DFT results

* Ba-Ag-Zn compound Ba₄AgZn (space group P4/mmm), palladium at the silver position, 25% Pd: HSE06 density of electronic states g(E) within roughly 0.4 eV on either side of the Fermi level 0.900 states/eV per atom
* manganese aluminum (MnAl) (space group Pm3̄m), nickel at the aluminum position, 1 in 16: PBEsol+DMFT largest lasting magnetic moment of any d shell in the paramagnetic regime 2.133 μB, maximum instantaneous local moment of a d shell 2.685 μB
* molybdenum(IV) oxide (MoO₂) (space group Fm3̄m), (110) face, 8.7 Å film: HSE06 (remark: doubtful: two programs disagree under PBEsol) E_surf 1.73 J/m²
* SrPdGa2 (space group R-3m): r2SCAN mean atomic volume 22.6 A^3/atom
* Y₂GeCl₂, 2D form: rev-vdW-DF2 E_vac − E_CBM 4.51 eV
* tungstenite (tungsten(IV) sulfide) (space group P6₃/mmc), 2D form, 4 layers: rev-vdW-DF2 conduction-band effective mass 0.57 m_e
* Rb-K-Au-Bi compound Rb₂KAu₃Bi₂ (space group R3̄m), neutral bismuth self-interstitial, 32-atom cell, from the pure elements: vdW-DF2 (remark: doubtful: it includes the strain energy of another functional's geometry) formation energy E_f 2.20 eV
* orthorhombic lanthanum orthotantalate, iridium at the tantalum position, 1 in 4: r2SCAN (remark: doubtful: two programs disagree under PBEsol) largest atomic spin magnetic moment 0.904 μB